DFT results

With vdW-DF-cx, we obtain for ScAgO2 (space group P63/mmc) (-0.5% biaxial strain in the (0001) plane) a harmonic average of the effective mass of holes over crystal directions of 1.545 m_0, an E_strain of 0.471 meV per atom and a direction-averaged in-plane stress σip (positive for tension) of -1.114 GPa.